Calculated properties

Calculations on ordered Ga0.5Al0.5N (11-20) [#156] (9.4 Å film) with DFT (PBE) yield an electron affinity of 3.41 eV. With DFT (PBE), we obtain for AgAlSeTe (010) [#9] (4.4 Å film) an electron affinity of 3.30 eV.